Task: estimate the HSE06 result for a Sc–Zn defect pair (ScGa–ZnGa) in GaN (charge 0, spin 1/2, about Cs symmetry, nucleus: Ga with 4 N at 1.93 to 1.96 Å, 1.95 Å from the atom with the most spin, mean of 2 alike) (remark: the isotropic part lacks core polarization).
Answer: principal ⁶⁹Ga hyperfine value (smallest in size) -84.7 MHz, principal ⁶⁹Ga hyperfine value (middle in size) -89.5 MHz and principal ⁶⁹Ga hyperfine value (largest in size) -90.1 MHz